First-principles data

Q: What does r²SCAN give for Ba6Mg23 [Fm-3m] (remark: metallic, and in good metals electrons carry most of the heat)?
A: The Pugh ratio (K/G) is 1.48, the longitudinal acoustic velocity is 4.35 km/s, the transverse sound velocity is 2.60 km/s, the average speed of sound is 2.87 km/s, the Θ_D is 274 K and the κ_ph,min is 0.55 W/mK.

Q: What does r²SCAN give for ThNiAl [P-62m] (remark: metallic, and in good metals electrons carry most of the heat)?
A: The Pugh ratio (K/G) is 2.18, the longitudinal acoustic velocity is 4.39 km/s, the transverse sound velocity is 2.34 km/s, the average speed of sound is 2.62 km/s, the Θ_D is 290 K and the κ_ph,min is 0.70 W/mK.

Task: estimate the r²SCAN+rVV10 result for orthorhombic Bi2SnS4 [Pnma, #62].
Answer: Pugh ratio (K/G) 1.67, longitudinal acoustic velocity 3.22 km/s, transverse sound velocity 1.86 km/s, average speed of sound 2.06 km/s, Θ_D 211 K and κ_ph,min 0.45 W/mK

Q: What does r²SCAN give for monoclinic Ba2MgZn2 [C2/c, #15] (remark: metallic, and in good metals electrons carry most of the heat)?
A: The Pugh ratio (K/G) is 3.06, the longitudinal acoustic velocity is 2.72 km/s, the transverse sound velocity is 1.30 km/s, the average speed of sound is 1.46 km/s, the Θ_D is 136 K and the κ_ph,min is 0.29 W/mK.

Task: estimate the r²SCAN+U result for SrCaMn(PO4)2 [P-1].
Answer: Pugh ratio (K/G) 2.17, longitudinal acoustic velocity 5.92 km/s, transverse sound velocity 3.16 km/s, average speed of sound 3.53 km/s, Θ_D 448 K and κ_ph,min 1.2 W/mK

Q: What does r²SCAN give for orthorhombic YbRu2Al10 [Cmcm, #63] (remark: metallic, and in good metals electrons carry most of the heat)?
A: The Pugh ratio (K/G) is 1.60, the longitudinal acoustic velocity is 6.52 km/s, the transverse sound velocity is 3.81 km/s, the average speed of sound is 4.23 km/s, the Θ_D is 499 K and the κ_ph,min is 1.2 W/mK.

Q: What does r²SCAN give for alpha-K3NiO2?
A: The Pugh ratio (K/G) is 2.01, the longitudinal acoustic velocity is 4.02 km/s, the transverse sound velocity is 2.20 km/s, the average speed of sound is 2.45 km/s, the Θ_D is 265 K and the κ_ph,min is 0.62 W/mK.

Q: What does r²SCAN+rVV10 give for La2SeS2 [P-3m1]?
A: The Pugh ratio (K/G) is 2.57, the longitudinal acoustic velocity is 4.33 km/s, the transverse sound velocity is 2.19 km/s, the average speed of sound is 2.46 km/s, the Θ_D is 241 K and the κ_ph,min is 0.53 W/mK.

Q: What does r²SCAN give for rhombohedral Ni3VSeS3 [R3m, #160]?
A: The Pugh ratio (K/G) is 2.02, the longitudinal acoustic velocity is 4.32 km/s, the transverse sound velocity is 2.36 km/s, the average speed of sound is 2.63 km/s, the Θ_D is 296 K and the κ_ph,min is 0.72 W/mK.

Task: estimate the r²SCAN result for trigonal TiNbAs2 [P-3m1, #164] (remark: metallic, and in good metals electrons carry most of the heat).
Answer: Pugh ratio (K/G) 1.86, longitudinal acoustic velocity 5.86 km/s, transverse sound velocity 3.28 km/s, average speed of sound 3.65 km/s, Θ_D 416 K and κ_ph,min 1.0 W/mK

Task: estimate the r²SCAN result for orthorhombic Ti2BiSb3 [Fmm2, #42] (remark: metallic, and in good metals electrons carry most of the heat).
Answer: Pugh ratio (K/G) 1.83, longitudinal acoustic velocity 4.34 km/s, transverse sound velocity 2.44 km/s, average speed of sound 2.71 km/s, Θ_D 287 K and κ_ph,min 0.65 W/mK

Q: What does r²SCAN+rVV10 give for monoclinic boron diselenide [P21/c, #14]?
A: The Pugh ratio (K/G) is 1.66, the longitudinal acoustic velocity is 2.76 km/s, the transverse sound velocity is 1.60 km/s, the average speed of sound is 1.77 km/s, the Θ_D is 183 K and the κ_ph,min is 0.40 W/mK.

Q: What does r²SCAN give for monoclinic Tm3Cu4Sn4 [C2/m, #12] (remark: metallic, and in good metals electrons carry most of the heat)?
A: The Pugh ratio (K/G) is 1.77, the longitudinal acoustic velocity is 4.19 km/s, the transverse sound velocity is 2.38 km/s, the average speed of sound is 2.64 km/s, the Θ_D is 290 K and the κ_ph,min is 0.68 W/mK.

Q: What does r²SCAN give for IrCuGa3 [C2/m] (remark: metallic, and in good metals electrons carry most of the heat)?
A: The Pugh ratio (K/G) is 2.48, the longitudinal acoustic velocity is 4.49 km/s, the transverse sound velocity is 2.30 km/s, the average speed of sound is 2.58 km/s, the Θ_D is 308 K and the κ_ph,min is 0.82 W/mK.

Task: estimate the r²SCAN+rVV10 result for orthorhombic LaCrTe3 [Pnma, #62].
Answer: Pugh ratio (K/G) 1.79, longitudinal acoustic velocity 3.94 km/s, transverse sound velocity 2.23 km/s, average speed of sound 2.48 km/s, Θ_D 244 K and κ_ph,min 0.51 W/mK

Q: What does r²SCAN give for CaLaAgS3 [Cmcm]?
A: The Pugh ratio (K/G) is 3.35, the longitudinal acoustic velocity is 3.95 km/s, the transverse sound velocity is 1.82 km/s, the average speed of sound is 2.06 km/s, the Θ_D is 212 K and the κ_ph,min is 0.51 W/mK.

Task: estimate the r²SCAN result for Zr3Ru3Ge2Si [P-62m] (remark: metallic, and in good metals electrons carry most of the heat).
Answer: Pugh ratio (K/G) 1.90, longitudinal acoustic velocity 6.25 km/s, transverse sound velocity 3.47 km/s, average speed of sound 3.87 km/s, Θ_D 454 K and κ_ph,min 1.1 W/mK

Q: What does r²SCAN give for triclinic CaAl2Si6O16 [P1, #1]?
A: The Pugh ratio (K/G) is 0.81, the longitudinal acoustic velocity is 5.00 km/s, the transverse sound velocity is 3.42 km/s, the average speed of sound is 3.72 km/s, the Θ_D is 459 K and the κ_ph,min is 1.1 W/mK.

Task: estimate the r²SCAN result for triclinic Hf2ON2 [P1, #1].
Answer: Pugh ratio (K/G) 2.09, longitudinal acoustic velocity 5.93 km/s, transverse sound velocity 3.21 km/s, average speed of sound 3.58 km/s, Θ_D 456 K and κ_ph,min 1.3 W/mK

Q: What does r²SCAN give for orthorhombic Y2Ir2Sn [Immm, #71] (remark: metallic, and in good metals electrons carry most of the heat)?
A: The Pugh ratio (K/G) is 2.88, the longitudinal acoustic velocity is 4.22 km/s, the transverse sound velocity is 2.06 km/s, the average speed of sound is 2.31 km/s, the Θ_D is 247 K and the κ_ph,min is 0.60 W/mK.

Task: estimate the r²SCAN result for monoclinic Hf4PdPt3 [Pm, #6] (remark: metallic, and in good metals electrons carry most of the heat).
Answer: Pugh ratio (K/G) 3.29, longitudinal acoustic velocity 4.04 km/s, transverse sound velocity 1.88 km/s, average speed of sound 2.12 km/s, Θ_D 238 K and κ_ph,min 0.62 W/mK

Q: What does r²SCAN+rVV10 give for Bi3ScSe6 [P21/m]?
A: The Pugh ratio (K/G) is 3.78, the longitudinal acoustic velocity is 2.80 km/s, the transverse sound velocity is 1.24 km/s, the average speed of sound is 1.40 km/s, the Θ_D is 138 K and the κ_ph,min is 0.32 W/mK.

Q: What does r²SCAN give for Cu2O3 [R-3c]?
A: The Pugh ratio (K/G) is 2.22, the longitudinal acoustic velocity is 7.34 km/s, the transverse sound velocity is 3.89 km/s, the average speed of sound is 4.35 km/s, the Θ_D is 614 K and the κ_ph,min is 1.9 W/mK.

Task: estimate the r²SCAN result for Sc(HPO4)(H2PO4)·H2O [P21/c].
Answer: Pugh ratio (K/G) 1.34, longitudinal acoustic velocity 4.83 km/s, transverse sound velocity 2.95 km/s, average speed of sound 3.26 km/s, Θ_D 445 K and κ_ph,min 1.3 W/mK